DFT results

When the band of the symmetric Si-O stretch of O bonded to two Si (mixed with the symmetric Si-C stretch of CH3 bonded to Si; motion of the slab's own bonds; one mode per cell) at the reacting site after the step O-H* + SiMe2(NMe2)2 → O-SiMe2(NMe2)* + HNMe2 on α-cristobalite SiO2(101) with 4.9 single silanols per nm² (1.6 nm² cell) is calculated with PBEsol (remark: the product may have lower forms), the mean length of the stretching bonds is 1.636 Å.